{"compound": "AlGa₂Sr₂", "space_group": "No. 12", "method": "DFT-r2SCAN", "elastic stiffness C46 [GPa]": 3.5}
{"compound": "Al₄SrS₇", "space_group": "No. 31", "method": "DFT-r2SCAN", "ΔE(VB1–VB2) [eV]": 0.00}
{"compound": "RhRbIO₆", "space_group": "No. 149", "method": "DFT-r2SCAN", "net magnetization [μ_B/atom]": 0.1}
{"compound": "C12H8MnN2Se3Sn", "space_group": "P-1", "method": "r²SCAN+rVV10", "occupation n_2p per N atom": 3.3, "DOS-weighted average of E − E_VBM over occupied N 2p states [eV]": -5.54, "occupation n_1s per H atom": 0.6, "DOS-weighted average of E − E_VBM over occupied H 1s states [eV]": -6.98, "occupation n_3d per Mn atom": 5.3, "DOS-weighted average of E − E_VBM over occupied Mn 3d states [eV]": -2.57}
{"compound": "IrCaBa₃O₆", "space_group": "No. 167", "method": "DFT-HSE06", "calculated band-gap energy [eV]": 1.4}
{"compound": "PdTaB", "space_group": "No. 63", "method": "DFT-r2SCAN", "L* value": 78, "colour parameter a*": -1, "colour coordinate b*": 0.00, "chroma in the CIE L*a*b* colour space": 1}
{"compound": "wurtzite CoO", "method": "r²SCAN+U", "net magnetization [μ_B/atom]": 0.0}
{"compound": "Ir₃MnLa₂Si₄", "space_group": "No. 115", "method": "DFT-r2SCAN", "minimum iridium–silicon bond distance d_min [angstrom]": 2.43, "minimum manganese–silicon bond distance d_min [angstrom]": 2.50, "minimum lanthanum–silicon bond distance d_min [angstrom]": 3.21}
{"compound": "NpNaCsI₆", "space_group": "No. 163", "method": "r²SCAN+U", "DOS-weighted average of E − E_VBM over occupied I 5p states [eV]": -0.88}
{"compound": "Mo₂YLaSi₂C", "space_group": "No. 8", "method": "DFT-r2SCAN", "formation energy [eV/atom]": -0.6}
{"compound": "ScCo4Al8", "space_group": "I4/mmm", "method": "DFT-r2SCAN", "logarithmic derivative of the magnetic moment with respect to volume": 4.79, "incompressibility K [GPa]": 137}
{"compound": "LaAgSn", "space_group": "P63mc", "method": "DFT-r2SCAN", "occupation n_5s per Sn atom": 1.4, "occupied Sn 5s band center relative to the Fermi level [eV]": -7.63, "occupation n_5p per Sn atom": 3.2, "occupied Sn 5p band center relative to the Fermi level [eV]": -2.10}
{"compound": "Ga₂Au₃Ag", "space_group": "No. 15", "method": "DFT-r2SCAN", "L* value": 89, "colour parameter a*": 0.00, "colour coordinate b*": 3, "chroma in the CIE L*a*b* colour space": 3}
{"compound": "KCuPuSe3", "space_group": "Cmcm", "method": "r²SCAN+rVV10", "average Bader volume of K [Å3]": 21.0, "average Bader volume of Cu [Å3]": 14.5, "average Bader volume of Pu [Å3]": 19.6, "average Bader volume of Se [Å3]": 33.3}
{"compound": "GdAu2Si2", "space_group": "I4/mmm", "method": "DFT-r2SCAN", "remark": "metallic, and in good metals electrons carry most of the heat", "K/μ": 2.38, "longitudinal wave velocity [km/s]": 4.24, "v_t [km/s]": 2.20, "mean sound velocity v_m [km/s]": 2.46, "Debye temperature T_D [K]": 277, "theoretical minimum κ_L [W/mK]": 0.69}
{"compound": "PdTi₂HfN", "space_group": "No. 123", "method": "DFT-r2SCAN", "free-carrier plasma frequency [eV]": 3.28, "v_F,rms [×10⁵ m/s]": 3.70, "product of electrical resistivity ρ and carrier mean free path λ [×10⁻¹⁶ Ω m²]": 18.0, "minimum plasma frequency [eV]": 3.20, "maximum plasma frequency [eV]": 3.32, "ρ × λ (best axis) [×10⁻¹⁶ Ω m²]": 17.4}
{"compound": "In₃Se₂S₂", "space_group": "No. 12", "method": "r²SCAN+rVV10", "elastic stiffness C44 [GPa]": 22.6, "elastic stiffness C55 [GPa]": 21.3, "elastic stiffness C66 [GPa]": 17.6, "elastic stiffness C15 [GPa]": 4.2, "elastic stiffness C25 [GPa]": 4.7, "elastic stiffness C35 [GPa]": 1.6}
{"compound": "CrAsO₄", "space_group": "No. 74", "method": "r²SCAN+U", "width of the fully spin-polarized energy window below the VBM [eV]": 0.06, "energy of the other spin channel's band edge above the conduction band minimum [eV]": 0.18}
{"compound": "C₂₄H₁₆Cu₂FeI₄N₈", "space_group": "No. 2", "method": "r²SCAN+rVV10", "ΔE(VB1–VB2) [eV]": 0.18}
{"compound": "ZnK₅O₂Te", "space_group": "No. 123", "method": "DFT-HSE06", "calculated band-gap energy [eV]": 0.0}
{"compound": "Am₂O₂At", "space_group": "No. 12", "method": "DFT-r2SCAN", "net magnetization [μ_B/atom]": 2.6}
{"compound": "GaZn₂RhBa", "space_group": "No. 123", "method": "DFT-r2SCAN", "L* value": 72, "colour parameter a*": 1, "colour coordinate b*": -7, "chroma in the CIE L*a*b* colour space": 7}
{"compound": "Nb3Ni3Rh2", "space_group": "Pmmm", "method": "DFT-r2SCAN", "free-carrier plasma frequency [eV]": 4.22, "v_F,rms [×10⁵ m/s]": 3.39, "product of electrical resistivity ρ and carrier mean free path λ [×10⁻¹⁶ Ω m²]": 10.6, "minimum plasma frequency [eV]": 3.80, "maximum plasma frequency [eV]": 4.66, "ρ × λ (best axis) [×10⁻¹⁶ Ω m²]": 8.61}
{"compound": "Al₉ZnSc₂", "space_group": "No. 123", "method": "DFT-r2SCAN", "reflectivity at 450 nm [%]": 69, "reflectivity at 550 nm [%]": 71, "reflectivity at 633 nm [%]": 72, "reflectivity at 650 nm [%]": 71}